{"compound": "Tl3OF", "space_group": "P21/m", "method": "r²SCAN+rVV10", "DOS effective mass m*_DOS (holes) [m_0]": 1.6, "hole effective density of states (Nv) at room temperature [cm⁻³]": 5.1e+19, "splitting of the top two valence bands [eV]": 0.52}
{"compound": "triclinic Be₂(BO₃)(OH)·H₂O", "space_group": "P1", "method": "r²SCAN+rVV10", "DOS effective mass m*_DOS (holes) [m_0]": 6.2, "hole effective density of states (Nv) at room temperature [cm⁻³]": 3.9e+20, "splitting of the top two valence bands [eV]": 0.26}